At the r2SCAN+rVV10 level, the band of the symmetric C-H stretch of CH3 bonded to C (3 modes per cell) at the reacting site after the step N-H* + Hf(NEtMe)4 → N-Hf(NEtMe)3* + HNEtMe on (101) facet of SiO2 (α-cristobalite) terminated by NH2 at an areal density of 4.9 nm⁻² (A_cell = 1.6 nm²) (remark: not checked against measurements; one of several forms of this termination; the product may have lower forms) shows an IR intensity per cell with the field normal to the surface of 1.2 km/mol.

According to DFT-PBEsol, the band of the Hf-N stretch of N bonded to two C and Hf (mixed with the rock of CH3 bonded to N; 2 modes per cell) at the reacting site after the step Si-H* + HfCp(NMe2)3 → Si-Hf(C5H5)(NMe2)2* + HNMe2 on H/Si(100)-(2×1) at 1 ML coverage (one H on each dimerized Si) (A_cell = 1.2 nm²) (remark: not checked against measurements; the product may have lower forms) has an IR intensity per cell with the field normal to the surface of 0.5 km/mol.